DFT results

DFT-PBEsol gives Mg substituting for Mn in MnCo2Ge [Fm-3m] (1 in 8) a mean density of states in a window of roughly ±0.4 eV centred on EF of 0.419 states/eV per atom, a spin polarization near the Fermi level of 62.91 %, a cell spin magnetic moment of 35.01 μ_B and a maximum site-projected spin moment of 2.987 μ_B.
rev-vdW-DF2 predicts that C2GaMn4Zn [P-6m2, hexagonal] has a mean density of states in a window of roughly ±0.4 eV centred on EF of 0.638 states/eV per atom and a spin polarization near the Fermi level of -20.83 %.
r2SCAN+SOC predicts that Al3PdRh2Zr3 [P31m, trigonal] has a mean density of states in a window of roughly ±0.4 eV centred on EF of 0.450 states/eV per atom.
WC gives hcp aluminum a mean density of states in a window of roughly ±0.4 eV centred on EF of 0.406 states/eV per atom.
hybrid DFT (HSE06) gives C4NOZr6 [C2/m, monoclinic] a mean density of states in a window of roughly ±0.4 eV centred on EF of 0.210 states/eV per atom and a formation energy referenced to the C2/m phases of Zr6C5O and Zr6N5O of -23.39 meV per atom.
DFT (r2SCAN) predicts that a neutral Ni-on-Co antisite (next to 4 Co, 2 Ir and 6 Ni) in IrCo6Ni5 [Cmmm] (36-atom cell) has a mean density of states in a window of roughly ±0.4 eV centred on EF of 0.858 states/eV per atom, a spin polarization near the Fermi level of -63.07 %, a cell spin magnetic moment of 46.36 μ_B and a maximum site-projected spin moment of 2.037 μ_B.
vdW-DF-C09 predicts that AlMg4Sn [P4/mmm, tetragonal] has a mean density of states in a window of roughly ±0.4 eV centred on EF of 0.350 states/eV per atom.
r2SCAN+SOC predicts that the neutral point defect Y_Al (14-fold site) in Al5LaY4 [P4/mmm, tetragonal] (40-atom cell) has a mean density of states in a window of roughly ±0.4 eV centred on EF of 0.555 states/eV per atom.
DFT (r2SCAN) gives the point defect Pb_Ga in beta-CoGa (1 in 16) a mean density of states in a window of roughly ±0.4 eV centred on EF of 0.480 states/eV per atom, a spin polarization near the Fermi level of 14.31 %, a cell spin magnetic moment of 7.707 μ_B and a maximum site-projected spin moment of 0.869 μ_B.
DFT (LDA) gives diiron silicide [P-3m1, trigonal] a mean density of states in a window of roughly ±0.4 eV centred on EF of 0.801 states/eV per atom, a spin polarization near the Fermi level of 7.47 % and a maximum site-projected spin moment of 2.377 μ_B.
rev-vdW-DF2 gives a neutral S vacancy (site 6 of 10) in TaMo4S10 [Cm] (30-atom cell) a mean density of states in a window of roughly ±0.4 eV centred on EF of 0.260 states/eV per atom.
DFT (LDA) gives the point defect Al_Ge (10-fold site) in Ge4Ti6Zr [C2/m, monoclinic] (1 in 12) a mean density of states in a window of roughly ±0.4 eV centred on EF of 1.004 states/eV per atom.
HSE03 gives the point defect Cr_Ir (site 1 of 2) in IrTa [Pmma, orthorhombic] (1 in 12) a mean density of states in a window of roughly ±0.4 eV centred on EF of 0.646 states/eV per atom.
LDA+U gives the point defect Y_Ba in BaGaPtSn2 [I4mm, tetragonal] (1 in 5) a mean density of states in a window of roughly ±0.4 eV centred on EF of 0.321 states/eV per atom.
LAK gives BaBiCu [P-6m2, hexagonal] a mean density of states in a window of roughly ±0.4 eV centred on EF of 0.283 states/eV per atom.
hybrid DFT (HSE06) gives Ni substituting for Rh in TiRhAl5 [P4/mmm] (1 in 4) a mean density of states in a window of roughly ±0.4 eV centred on EF of 0.305 states/eV per atom.
hybrid DFT (HSE06) predicts that the point defect Sc_Ca in CaMgSb [I4/mmm, tetragonal] (1 in 18) has a mean density of states in a window of roughly ±0.4 eV centred on EF of 0.160 states/eV per atom.
vdW-DF-C09 gives BiCaIn2 [P4/mmm, tetragonal] a mean density of states in a window of roughly ±0.4 eV centred on EF of 0.451 states/eV per atom.
HSEsol predicts that S substituting for N (site 1 of 3) in ZrNb2N3 [P-6m2] (1 in 24) has a mean density of states in a window of roughly ±0.4 eV centred on EF of 0.227 states/eV per atom.
DFT (r2SCAN) predicts that the point defect Cd_Al in CaF2-type platinum dialuminide (1 in 16) has a mean density of states in a window of roughly ±0.4 eV centred on EF of 0.368 states/eV per atom.
DFT-PBEsol gives the point defect Pt_Rh in C15 LaRh2 [Fd-3m, cubic] (1 in 16) (remark: doubtful) a mean density of states in a window of roughly ±0.4 eV centred on EF of 0.610 states/eV per atom.
DFT-PBEsol gives Al4AuCo4CuIr2Mn4 [I-42m, tetragonal] a mean density of states in a window of roughly ±0.4 eV centred on EF of 0.512 states/eV per atom, a spin polarization near the Fermi level of 27.54 %, a maximum site-projected spin moment of 3.120 μ_B and a formation energy referenced to the P-4m2 phases of Mn2IrCo2CuAl2 and Mn2IrCo2AuAl2 of -2.912 meV per atom.
BEEF-vdW gives the point defect Pb_Si in PPd4Si [Fddd, orthorhombic] (1 in 4) a mean density of states in a window of roughly ±0.4 eV centred on EF of 0.544 states/eV per atom.
DFT (LDA) gives Cd substituting for Mg (next to 9 Mg and 3 Zr) in Mg3Zr2 [R-3m] (16.7% Cd) a mean density of states in a window of roughly ±0.4 eV centred on EF of 0.743 states/eV per atom.
DFT (r2SCAN) predicts that the point defect As_Sn in Sn3Ti5 [P63/mcm, hexagonal] (1 in 12) has a mean density of states in a window of roughly ±0.4 eV centred on EF of 0.820 states/eV per atom.
DFT-PBEsol predicts that the neutral point defect Sc_i in Sb4Sc5Se [Immm, orthorhombic] (30-atom cell) has a mean density of states in a window of roughly ±0.4 eV centred on EF of 0.461 states/eV per atom.
DFT (r2SCAN) predicts that the point defect Pt_Ti in AlCTi2 MAX phase (25% Pt) has a mean density of states in a window of roughly ±0.4 eV centred on EF of 0.479 states/eV per atom.
SOGGA11 predicts that AlCo3Rh3Ta [Amm2, orthorhombic] has a mean density of states in a window of roughly ±0.4 eV centred on EF of 1.182 states/eV per atom.
DFT-PBEsol predicts that RuTa15 [Pm-3m, cubic] has a mean density of states in a window of roughly ±0.4 eV centred on EF of 1.157 states/eV per atom.
DFT-PBEsol predicts that the point defect Ta_Hf (site 1 of 2) in Hf2NbSi8Ti [Pm, monoclinic] (1 in 4) has a mean density of states in a window of roughly ±0.4 eV centred on EF of 0.386 states/eV per atom.
HISS gives the point defect Nb_W in Pt3W [P63/mmc, hexagonal] (1 in 6) a mean density of states in a window of roughly ±0.4 eV centred on EF of 0.355 states/eV per atom.
DFT-PBEsol gives C9Mg2Nb16 [C2/m, monoclinic] (middle pair) a mean density of states in a window of roughly ±0.4 eV centred on EF of 0.535 states/eV per atom and an E_int of the pair (< 0 for attraction) of -0.208 eV.